{"formula": "Hf2TiC3", "sg": "I4/mmm", "case": "(001) surface plane, 13.5 Å film", "xc": "rev-vdW-DF2", "mean density of states in a window of roughly ±0.2 eV centred on E_F [states/eV per atom]": 0.157}
{"formula": "Ti2SiGe3", "sg": "C2", "case": "(100) surface plane, 6.5 Å film", "xc": "PBEsol", "mean density of states in a window of roughly ±0.2 eV centred on E_F [states/eV per atom]": 0.681}
{"formula": "FeSi-type RhSn", "case": "(001) surface plane, 5.1 Å film", "xc": "PW91", "mean density of states in a window of roughly ±0.2 eV centred on E_F [states/eV per atom]": 0.532}
{"formula": "CoFe", "sg": "Cmmm", "case": "(100) surface plane, 8.3 Å film", "xc": "PBEsol", "mean density of states in a window of roughly ±0.2 eV centred on E_F [states/eV per atom]": 1.035, "spin polarization near the Fermi level [%]": -70.39, "highest spin moment of any atom [Bohr magnetons]": 2.860}
{"formula": "NiAl", "case": "(110) film, about 8 Å thick, with Ti for the outermost Al", "xc": "PBEsol", "mean density of states in a window of roughly ±0.2 eV centred on E_F [states/eV per atom]": 0.606}
{"formula": "face-centered cubic platinum", "case": "(111) surface plane, 6.9 Å film", "xc": "PBE", "mean density of states in a window of roughly ±0.2 eV centred on E_F [states/eV per atom]": 2.256}
{"formula": "vanadium(III) oxide chloride (VOCl)", "sg": "Pmmn", "case": "sheet, 1 layer", "xc": "PBE+D3(BJ)", "mean density of states in a window of roughly ±0.2 eV centred on E_F [states/eV per atom]": 0.758, "spin polarization near the Fermi level [%]": 100, "highest spin moment of any atom [Bohr magnetons]": 1.879}
{"formula": "Ba2CuO3", "sg": "Immm", "case": "(010) surface plane, 4.1 Å film", "xc": "PBEsol", "mean density of states in a window of roughly ±0.2 eV centred on E_F [states/eV per atom]": 0.767}
{"formula": "NiAl2", "case": "(001) film, about 12 Å thick ({001} on the underlying tetragonal axes)", "xc": "r2SCAN", "mean density of states in a window of roughly ±0.2 eV centred on E_F [states/eV per atom]": 0.444}
{"formula": "MoSiC2", "sg": "P3m1", "case": "(11-20) surface plane, 4.6 Å film", "xc": "LDA", "mean density of states in a window of roughly ±0.2 eV centred on E_F [states/eV per atom]": 0.504}
{"formula": "YSn3", "sg": "Pm-3m", "xc": "PBEsol", "remark": "doubtful: the k-mesh, or the interpolation on it, may be too coarse", "mean density of states in a window of roughly ±0.2 eV centred on E_F [states/eV per atom]": 0.454}
{"formula": "PtNiGeSi", "sg": "Pmc2_1", "case": "(010) surface plane, 11.8 Å film", "xc": "LDA", "mean density of states in a window of roughly ±0.2 eV centred on E_F [states/eV per atom]": 0.469}
{"formula": "Au3In2Ga4", "sg": "P-3m1", "case": "(0001) surface, 10.8 Å film", "xc": "PBE+D3(BJ)", "mean density of states in a window of roughly ±0.2 eV centred on E_F [states/eV per atom]": 0.359}
{"formula": "B20 PdAl", "case": "(001) surface plane, 4.9 Å film", "xc": "PBE", "mean density of states in a window of roughly ±0.2 eV centred on E_F [states/eV per atom]": 0.535}
{"formula": "SrCu2O3", "sg": "Cmmm", "case": "(100) surface plane, 5.9 Å film", "xc": "PBEsol", "mean density of states in a window of roughly ±0.2 eV centred on E_F [states/eV per atom]": 0.644}
{"formula": "titanium monosilicide (TiSi)", "sg": "Cmmm", "xc": "PBEsol", "mean density of states in a window of roughly ±0.2 eV centred on E_F [states/eV per atom]": 0.539}
{"formula": "BaCuInH6", "sg": "F-43m", "case": "(110) surface plane, 8.1 Å film", "xc": "PBE", "mean density of states in a window of roughly ±0.2 eV centred on E_F [states/eV per atom]": 0.190}
{"formula": "4H hexagonal elemental silver", "case": "(0001) surface plane, 12.1 Å film", "xc": "PBEsol", "mean density of states in a window of roughly ±0.2 eV centred on E_F [states/eV per atom]": 0.283}
{"formula": "eta-Hf3N2", "case": "(11-20) surface plane, 9.7 Å film", "xc": "PBE", "mean density of states in a window of roughly ±0.2 eV centred on E_F [states/eV per atom]": 0.501}
{"formula": "NbSeTe", "sg": "P6_3mc", "case": "sheet, 2 layers", "xc": "SCAN", "mean density of states in a window of roughly ±0.2 eV centred on E_F [states/eV per atom]": 0.961}
{"formula": "CuSnO2", "sg": "P4mm", "case": "sheet, 1 layer", "xc": "LDA", "remark": "doubtful", "mean density of states in a window of roughly ±0.2 eV centred on E_F [states/eV per atom]": 0.251}
{"formula": "TiIrO4", "sg": "Cmmm", "case": "(100) surface plane, 12.8 Å film", "xc": "rev-vdW-DF2+U", "mean density of states in a window of roughly ±0.2 eV centred on E_F [states/eV per atom]": 0.482}
{"formula": "SrHg", "sg": "Pm-3m", "xc": "PBE", "mean density of states in a window of roughly ±0.2 eV centred on E_F [states/eV per atom]": 0.686}
{"formula": "PtCu3", "sg": "Pmmm", "case": "(110) surface plane, 8.7 Å film", "xc": "PBEsol", "remark": "doubtful", "mean density of states in a window of roughly ±0.2 eV centred on E_F [states/eV per atom]": 0.440}
{"formula": "iron tetraboride (FeB4)", "sg": "Pnnm", "case": "(010) surface plane, 7.9 Å film", "xc": "LDA", "mean density of states in a window of roughly ±0.2 eV centred on E_F [states/eV per atom]": 0.350, "spin polarization near the Fermi level [%]": -8.85, "highest spin moment of any atom [Bohr magnetons]": 0.345}
{"formula": "WZrSi2", "sg": "Pmc21", "case": "(010) surface, 5.0 Å film", "xc": "optB88-vdW", "mean density of states in a window of roughly ±0.2 eV centred on E_F [states/eV per atom]": 0.318}
{"formula": "NdLaBr4", "sg": "C2/m", "xc": "LDA", "remark": "doubtful", "mean density of states in a window of roughly ±0.2 eV centred on E_F [states/eV per atom]": 1.988, "spin polarization near the Fermi level [%]": 83.04}
{"formula": "NiAs-type PtSn", "case": "(11-20) surface plane, 4.1 Å film", "xc": "PBEsol", "mean density of states in a window of roughly ±0.2 eV centred on E_F [states/eV per atom]": 0.543}
{"formula": "Hf2Au", "sg": "I4/mmm", "xc": "PW91", "mean density of states in a window of roughly ±0.2 eV centred on E_F [states/eV per atom]": 0.360, "Fermi velocity averaged over the Fermi surface [10⁵ m/s]": 4.940}
{"formula": "TiMoSi2", "case": "(100) film, about 8 Å thick (on the ordered crystal's own axes)", "xc": "PBE", "mean density of states in a window of roughly ±0.2 eV centred on E_F [states/eV per atom]": 0.741}
{"formula": "orthorhombic TiNiSi", "case": "(100) surface plane, 6.1 Å film", "xc": "PBEsol", "mean density of states in a window of roughly ±0.2 eV centred on E_F [states/eV per atom]": 0.785}
{"formula": "HfOs2", "sg": "P63/mmc", "case": "(10-10) surface, 9.0 Å film", "xc": "r2SCAN", "mean density of states in a window of roughly ±0.2 eV centred on E_F [states/eV per atom]": 1.050}